First-principles data

r2SCAN run on radium cadmium tantalum oxide Ra3CdTa2O9 (space group P-3m1, no. 164) finished: electron mass (in the ab plane) = 1.1 m_e, electron mass (along c) = 5.5 m_e
r2SCAN run on V2O3(SeO3)2 (space group P21/c) finished: electron mass (along a) = 3.9 m_e, electron mass (along b) = 13 m_e
r2SCAN+rVV10 run on SrZnPBr (space group R-3m) finished: electron mass (in the ab plane) = 0.14 m_e
r2SCAN+U run on chromium vanadium oxide CrV2O6 (space group Pc, no. 7) finished: electron mass (along b) = 2.7 m_e, electron mass (at 9° from a) = 3.0 m_e, electron mass (at 9° from the normal to the ab plane) = 6.5 m_e